Computed values

## CCO adsorbed on the Ru(10-15) surface
rev-vdW-DF2 results
remark: this method missed its lab check
formation energy relative to CH4(g), H2O(g) and H2(g): 2.08 eV

## O interstitial in amorphous InGaZnO4, at a site where it rests at charge 0 as a peroxide ion, with O bonded to In at 2.12 Å, In at 2.16 Å, and O bonded to In at 2.11 Å, Fermi level at the conduction band minimum, against ½O2
DD-PBE0 results
remark: a learned potential made the glass; not checked against measurements, and a related check on crystals missed; one site in one model
formation energy at charge 0: 0.91 eV
formation energy at charge -2: -2.06 eV

## MoOCp adsorbed on Mo(111)
r2SCAN+rVV10//rev-vdW-DF2 results
remark: the same calculation in rev-vdW-DF2 missed its lab check
formation energy (reference phases: Mo(s), CH4(g), H2O(g), H2(g)): 2.74 eV